* the gas-phase dissociation WO2(OEt)2 → WO2(OEt) + OEt: ωB97M-V//ωB97X-D3(BJ) (remark: not checked against measurements; a structure keeps a stray imaginary mode) bond dissociation energy D_0 4.52 eV
* gas-phase dissociation GaMe2Br → GaMe2 + Br: PBE0-D3(BJ)//ωB97X-D3(BJ) (remark: not checked against measurements) bond dissociation energy D_0 4.10 eV
* splitting of a free WSF₃ molecule into neutral WSF₂ and F fragments: ωB97M-V//ωB97X-D3(BJ) (remark: not checked against measurements) bond dissociation energy D_0 4.83 eV
* gas-phase dissociation Mo(O)EtCl → MoEtCl + O: CCSD(T)//ωB97X-D3(BJ) (remark: not checked against measurements; some of this molecule's thresholds have a large triples correction; a ground state's spin is unsure) bond dissociation energy D_0 6.50 eV
* the gas-phase dissociation SnH3Br → SnH2Br + H: r2SCAN-D4//ωB97X-D3(BJ) (remark: not checked against measurements) bond dissociation energy D_0 2.99 eV
* reaction Pb(OH)₃(g) → Pb(OH)₂(g) + OH(g): ωB97M-V//ωB97X-D3(BJ) (remark: not checked against measurements) bond dissociation energy D_0 0.88 eV
* gas-phase dissociation SiMe(OH)3 → SiMe(OH)2 + OH: B2GP-PLYP-D3(BJ)//ωB97X-D3(BJ) (remark: not checked against measurements) bond dissociation energy D_0 5.76 eV
* the gas-phase dissociation HSCH2CH2SH → CH2CH2SH + SH, parent molecule: 1,2-ethanedithiol: PBE0-D3(BJ)//ωB97X-D3(BJ) (remark: not checked against measurements) bond dissociation energy D_0 3.07 eV
* splitting of a free TaCl₅ molecule into neutral TaCl₄ and Cl fragments: CCSD(T)//ωB97X-D3(BJ) (remark: not checked against measurements) bond dissociation energy D_0 3.60 eV
* gas-phase dissociation GaCl(NMe2) → GaCl + NMe2: ωB97M-V//ωB97X-D3(BJ) (remark: not checked against measurements) bond dissociation energy D_0 0.73 eV
* dissociation of gaseous H₂O₂ into two OH fragments, parent molecule: hydrogen peroxide: ωB97M-V//ωB97X-D3(BJ) (remark: not checked against measurements) bond dissociation energy D_0 2.07 eV
* gas-phase dissociation ZrCl3(OEt) → ZrCl3 + OEt: B2GP-PLYP-D3(BJ)//ωB97X-D3(BJ) (remark: not checked against measurements; a structure keeps a stray imaginary mode) bond dissociation energy D_0 5.14 eV
* the gas-phase dissociation Ti(SH) → Ti + SH: ωB97M-V//ωB97X-D3(BJ) (remark: not checked against measurements; a ground state's spin is unsure) bond dissociation energy D_0 3.08 eV
* splitting of a free HfBr₄ molecule into neutral HfBr₃ and Br fragments: CCSD(T)//ωB97X-D3(BJ) (remark: not checked against measurements) bond dissociation energy D_0 4.50 eV
* gas-phase dissociation CH2NMe2 → NMe2 + CH2, parent molecule: dimethylaminomethyl radical: B2GP-PLYP-D3(BJ)//ωB97X-D3(BJ) (remark: not checked against measurements) bond dissociation energy D_0 4.07 eV
* splitting of a free ZrBr₃ molecule into neutral ZrBr₂ and Br fragments: PBE0-D3(BJ)//ωB97X-D3(BJ) (remark: not checked against measurements) bond dissociation energy D_0 4.54 eV